| compound | space group | system | theory | remark | surface energy σ [J/m^2] |
|---|---|---|---|---|---|
| C1 N1 Ta2 | P-6m2, #187 | (11-20)-oriented surface, 5.9 Å film | r2SCAN+SOC | doubtful: it includes the strain energy of another functional's geometry | 2.99 |
| Ba4 Br4 Ge1 | C2/m, #12 | (010)-oriented surface, 9.5 Å film | GAM | doubtful: it includes the strain energy of another functional's geometry | 0.33 |
| titanium niobium germanide Ti4NbGe3 | I4/mcm, #140 | (101)-oriented surface, 6.8 Å film | DFT (PBEsol) | - | 2.00 |
| WNi2Cu intermetallic | P4/mmm, #123 | (110)-oriented surface, 5.6 Å film | MS0 | doubtful: it includes the strain energy of another functional's geometry | 2.70 |
| Y2Te3 | Fddd | (001) surface, 6.4 Å film | HISS | doubtful: it includes the strain energy of another functional's geometry | 0.44 |
| barium copper germanide BaCuGe3 | I4mm, #107 | (100)-oriented surface, 6.8 Å film | HSE12s+SOC | doubtful: it includes the strain energy of another functional's geometry | 0.66 |
| scandium cobalt germanide ScCoGe | P-62m, #189 | (10-10)-oriented surface, 22.0 Å film | DFT-LDA | doubtful: it includes the strain energy of another functional's geometry | 2.36 |
| Pd2SnSe3 | P-3m1 | (0001) surface, 5.0 Å film | DFT (PBEsol) | - | 0.42 |
| Rh2Pd7 intermetallic | P-31m, #162 | (10-10)-oriented surface, 12.3 Å film | PET-MAD-S 1.6 (machine-learned potential) | - | 2.06 |
| ordered Cd0.2Zn0.8Se0.2Te0.8 | Imm2, #44 | (100)-oriented surface, 8.6 Å film | r2SCAN meta-GGA | - | 0.32 |
| ZrCu3 intermetallic | P63/mmc, #194 | (0001)-oriented surface, 8.4 Å film | DFT (PBEsol) | - | 1.92 |
| Bi2 C1 Ti6 | I4/mmm, #139 | (101)-oriented surface, 19.4 Å film | DFT (PBEsol) | - | 1.29 |
| scandium indium nitride Sc6In2N | Fm-3m, #225 | (111)-oriented surface, 10.3 Å film | HSE06 hybrid DFT | doubtful: it includes the strain energy of another functional's geometry | 1.22 |
| calcium vanadium oxide CaV3O8 | C2/m, #12 | (110)-oriented surface, 14.0 Å film | DFT (PBEsol) | - | 1.06 |
| LaNiCu2 | P-1 | (001) surface, 12.0 Å film | GAM | doubtful: it includes the strain energy of another functional's geometry | 1.26 |
| Mg4Pt5Cu intermetallic | P4/mmm, #123 | (101)-oriented surface, 11.6 Å film | HSE06 hybrid DFT | doubtful: it includes the strain energy of another functional's geometry | 1.83 |